DFT results

Compound & System & Theory & Result \\
\hline
[Zr(C$_2$H$_4$NO$_2$)(C$_2$H$_5$NO$_2$)(OH)(H$_2$O)$_3$]²⁺ dissolved in water & pentagonal bipyramidal, singlet, ligand bound by 1 amine N and 2 carboxyl O, protonated at amine N; ligand, in any protonation state: glycinate & B3LYP-D4/C-PCM with 12 explicit outer waters & mean Zr–O_carboxyl distance 2.170 Å; Zr–N(ligand amine) distance (mean) 2.356 Å; average Zr–OH bond length 1.945 Å; average Zr–O$_w$ bond distance 2.250 Å; number of H-bonds donated to outer-shell waters 8; total number of HBs accepted from the outer solvating waters 5 \\
[Zr(C$_3$H$_3$O$_4$)(OH)(H$_2$O)$_4$]²⁺ dissolved in water & pentagonal bipyramidal, singlet, ligand bound by 2 carboxyl O, protonated at carboxyl O; ligand, in any protonation state: malonate & B3LYP-D4/C-PCM with 12 explicit outer waters & mean Zr–O_carboxyl distance 2.172 Å; average Zr–OH bond length 1.983 Å; average Zr–O$_w$ bond distance 2.240 Å; number of H-bonds donated to outer-shell waters 10; total number of HBs accepted from the outer solvating waters 3 \\